{"formula": "antifluorite Mg2C", "xc": "GLLB-SC", "computed Eg (direct) [eV]": 2.465}